| formula | symmetry | system | lab value | theory | remark | result |
|---|---|---|---|---|---|---|
| CrB-type NbB | - | gallium substituting for boron, sublattice concentration 1/14 | - | r²SCAN | - | density of electronic states g(E) within roughly 0.4 eV on either side of the Fermi level 0.237 states/eV per atom |
| AuCoF6 | - | 2D sheet | - | HSEsol | - | calculated largest spacing between adjacent energy levels near the Fermi level 3.520 eV; calculated E_gap (HOMO-LUMO) 3.520 eV; maximum site-projected spin moment 3.123 μ_B |
| Na5Cl4Br | C2/m | (110) surface, 7.6 Å film | - | v2-sregTM | - | conduction band minimum below the vacuum level 1.99 eV |
| MnPd10 | C2/m | - | - | AM05 | doubtful: it includes the strain energy of another functional's geometry | formation enthalpy -0.06 eV atom⁻¹ |
| Ni7GaAs2 | I4/mmm | - | - | r2SCAN+rVV10 | - | formation enthalpy -0.26 eV atom⁻¹ |
| Cu2ZnGeTe4 | I-42m | - | - | HSE | doubtful: it includes the strain energy of another functional's geometry | formation enthalpy -0.30 eV atom⁻¹ |
| La2CuO4 | Cmce | Ir substituting for Cu, 1 in 4 | - | HSE12s | - | density of electronic states g(E) within roughly 0.4 eV on either side of the Fermi level 0.014 states/eV per atom |
| Zr2CoNiSb2 | I-42d | (110)-oriented surface, 4.3 Å thin film | - | GGA-PBEsol | - | density of electronic states g(E) within roughly 0.2 eV on either side of the Fermi level 1.444 states/eV per atom |
| orthorhombic GdInO3 | - | (001)-oriented surface, 8.3 Å thin film | - | HSE | - | maximum site-projected spin moment 6.937 μ_B |
| Sr9Sn3O2 | P-3m1 | - | - | DFT-LDA | - | calculated E_gap (HOMO-LUMO) 0.000 eV |
| Li2AgAsSeS3 | Cm | - | - | GGA-PBEsol | - | B0 39 GPa |
| Sr2H2BrI | P4mm | tellurium substituting for bromine, sublattice concentration 1/4 | - | TM | - | net spin magnetization integrated over the cell 0.999 μ_B; maximum site-projected spin moment 0.380 μ_B |
| YScSb2 | - | (001) film, about 8 Å thick ({110} on the underlying cubic axes), with Bi for the outermost Sb | - | rMS-RPBEl | - | WF 3.82 eV |
| Sc4RuCo | I422 | neutral scandium on the cobalt site, supercell size: 24 atoms, reference: pure elements | - | r²SCAN | - | ΔEf 1.59 eV |
| SrAg2Al2 | P4/nmm | (110)-oriented surface, 6.6 Å thin film | - | HSE | - | calculated band gap 0.00 eV |
| Pd6Au3In2Sb | Immm | - | - | EV93 | - | density of electronic states g(E) within roughly 0.4 eV on either side of the Fermi level 0.403 states/eV per atom |
| SrPt2Ge | P63/mmc | (11-20)-oriented surface, 10.8 Å thin film | - | v2-sregTM | doubtful | density of electronic states g(E) within roughly 0.2 eV on either side of the Fermi level 0.408 states/eV per atom |
| Ir2CoZn | - | (100) slab, ca. 9 Å thick, outermost cobalt exchanged for manganese | - | GGA-PBEsol | doubtful | density of electronic states g(E) within roughly 0.2 eV on either side of the Fermi level 0.974 states/eV per atom; spin polarization near the Fermi level 11.26 %; maximum site-projected spin moment 3.600 μ_B |
| wurtzite-stannite Ag2ZnGeS4 | - | antimony substituting for zinc, sublattice concentration 1/4 | undoped Ag2ZnGeS4 (tetragonal, I-42m): band gap = 2.5 eV | HSE | - | calculated largest spacing between adjacent energy levels near the Fermi level 1.253 eV; calculated E_gap (HOMO-LUMO) 0.000 eV |
| RuCo4Ni | Amm2 | (010)-oriented surface, 7.5 Å thin film | - | r²SCAN | - | net magnetization 1.65 μB/atom |
| CuNiIrS4 | Imma | cobalt substituting for nickel, sublattice concentration 1/4 | - | HSE | doubtful: it includes the strain energy of another functional's geometry | substitution energy -0.25 eV |
| Ba2MnPt3Sn4 | P-4m2 | neutral manganese on the platinum site (5-fold site), supercell size: 30 atoms, reference: pure elements | - | PET-OMat-S (machine-learned potential) | - | ΔEf 1.90 eV |
| Ag2GeS2Se | Cmc21 | (110)-oriented surface, 6.0 Å thin film | - | HSE12s | doubtful: it includes the strain energy of another functional's geometry | surface formation energy 0.29 J/m^2 |
| Nb3Ru | Immm | - | - | GGA-PBEsol | - | calculated band gap 0.00 eV |